Simulation summary

Σ9(221)[1-10] STGB in CsCl-type RuAl with Ni substituted for Al, number of solute atoms per unit GB area = 1.25 nm⁻²; DFT (PBEsol) (remark: not checked against measurements); energy of segregation from the same kind of site in bulk RuAl to the most stable site (negative if bound) -0.27 eV